Calculated properties

formula	space group	method	electron effective mass m* [m₀]
CuTaF6	C2/m	r²SCAN+rVV10	5.40
Ba2MnNbO6	C2/c, #15	r²SCAN+U	0.98
RhSi3P3	P1, #1	DFT-r2SCAN	0.40
melilite-type Ba2ZnGe2O7	-	DFT-r2SCAN	0.40
kesterite-type Cu2CoSnSe4	-	DFT-r2SCAN	0.39
K2Cd3F8	C2/m, #12	DFT-r2SCAN	0.61
SrV4O9	P4/n, #85	r²SCAN+U	8.90
MgV4S8	F-43m, #216	DFT-r2SCAN	4.10
MnIn2I8	C2/m, #12	r²SCAN+U+rVV10	0.57
Ra2CuAmO6	I4/mmm, #139	DFT-r2SCAN	7.50
TlGaTe2	I4/mcm	r²SCAN+rVV10	0.19
RbInSb	C2/m, #12	r²SCAN+rVV10	0.16